Calculated properties

MnSn4Te5(110) slab [I4, No. 79], 20.7 Å film by DFT (PBEsol) (remark: not the ground state) → specific surface energy 0.3 J/m2
Sc3Cu4Si2(10-10) slab [P-62m, No. 189], 5.5 Å film by DFT (PBEsol) → specific surface energy 2.0 J/m2
ScZr2Fe(110) slab [Pnma, No. 62], 7.7 Å film by hybrid DFT (HSE06) (remark: doubtful: it includes the strain energy of another functional's geometry) → specific surface energy 1.7 J/m2
Hf2PdCu(110) slab [P4/mmm, No. 123], 9.2 Å film by DFT (PBEsol) → specific surface energy 1.9 J/m2
SrZn2Ge2(100) slab [P4/nmm, No. 129], 4.3 Å film by r²SCAN+SOC → specific surface energy 0.8 J/m2
PbSn5Te6(010) slab [C2/m, No. 12], 13.4 Å film by DFT (r2SCAN) → specific surface energy 0.2 J/m2
InGaSb2 [Pmc21], (110) surface, 7.7 Å film by SevenNet-l3i5+D3(BJ) (machine-learned potential) → specific surface energy 0.5 J/m2
Mg4IrPtAl2(11-20) slab [P-6m2, No. 187], 4.3 Å film by PET-OMat-S (machine-learned potential) → specific surface energy 1.1 J/m2
In2AlAs3(10-10) slab [P63mc, No. 186], 10.9 Å film by DFT-LDA (remark: doubtful: it includes the strain energy of another functional's geometry) → specific surface energy 0.6 J/m2
BaZn2Al(11-20) slab [R-3m, No. 166], 8.8 Å film by hybrid DFT (HSE06) (remark: doubtful: it includes the strain energy of another functional's geometry) → specific surface energy 0.6 J/m2
CaYRhGa(010) slab [Amm2, No. 38], 4.0 Å film by hybrid DFT (HSE06) (remark: doubtful: it includes the strain energy of another functional's geometry) → specific surface energy 0.9 J/m2
SnSe3 [P21/m], (010) surface, 8.2 Å film by DFT (r2SCAN) → specific surface energy 0.2 J/m2
CuClI(100) slab [P-1, No. 2], 16.2 Å film by HISS (remark: doubtful: it includes the strain energy of another functional's geometry) → specific surface energy 0.3 J/m2
V3GaC [Cmcm], (110) surface, 11.3 Å film by hybrid DFT (HSE06) (remark: doubtful: it includes the strain energy of another functional's geometry) → specific surface energy 3.0 J/m2
HgP2(001) slab [P43212, No. 96], 4.9 Å film by DFT (r2SCAN) → specific surface energy 0.4 J/m2
AgCu2(11-20) slab [P-3m1, No. 164], 5.4 Å film by DFT (PBEsol) → specific surface energy 1.5 J/m2
SnPo(110) slab [F-43m, No. 216], 5.1 Å film by DFT-LDA → specific surface energy 0.2 J/m2
RuNiCu [Imm2], (010) surface, 9.0 Å film by DFT (PBEsol) → specific surface energy 2.4 J/m2
YZr4N4(001) slab [I4/m, No. 87], 6.8 Å film by mBEEF (remark: doubtful: it includes the strain energy of another functional's geometry) → specific surface energy 1.3 J/m2
ordered Ta0.875Nb0.125(100) slab [I4/mmm, No. 139], 11.6 Å film by DFT (PBEsol) → specific surface energy 2.6 J/m2
niobium(IV) oxide (NbO2) [P21/c, No. 14], (001) face, 10.1 Å film by DFT (PBEsol) → specific surface energy 1.0 J/m2
Ni2Al5(001) slab [C2/c, No. 15], 13.2 Å film by DFT (r2SCAN) (remark: doubtful: it includes the strain energy of another functional's geometry) → specific surface energy 1.7 J/m2
SrPS4(110) slab [P-1, No. 2], 10.8 Å film by DFT (PBEsol) → specific surface energy 0.1 J/m2
Cs3IrF6(010) slab [C2/m, No. 12], 12.8 Å film by r²SCAN+rVV10+SOC (remark: doubtful: it includes the strain energy of another functional's geometry) → specific surface energy 0.4 J/m2
FeAl6Si2(10-10) slab [P-62m, No. 189], 11.5 Å film by DFT-LDA (remark: doubtful: it includes the strain energy of another functional's geometry) → specific surface energy 1.0 J/m2
TlCuBiCl6(100) slab [C2, No. 5], 10.4 Å film by DFT-LDA (remark: doubtful: it includes the strain energy of another functional's geometry) → specific surface energy 0.3 J/m2
Au8Ge(110) slab [I4/mmm, No. 139], 12.3 Å film by DFT (r2SCAN) → specific surface energy 1.0 J/m2
HgZn3S3Se(11-20) slab [R3m, No. 160], 9.8 Å film by hybrid DFT (HSE06) → specific surface energy 0.3 J/m2
trigonal Na3InCl6(0001) slab, 18.5 Å film by SevenNet-l3i5 (machine-learned potential) → specific surface energy 0.1 J/m2
In5As3Sb2 [C2/m], (001) surface, 13.1 Å film by DFT (r2SCAN) (remark: doubtful: it includes the strain energy of another functional's geometry) → specific surface energy 0.3 J/m2
Rb2TiCl4Br2(100) slab [I4/mmm, No. 139], 3.6 Å film by HISS (remark: doubtful: it includes the strain energy of another functional's geometry) → specific surface energy 0.1 J/m2
GaAlAsSb(110) slab [Pmc21, No. 26], 14.4 Å film by BEEF-vdW (remark: doubtful: it includes the strain energy of another functional's geometry) → specific surface energy 0.5 J/m2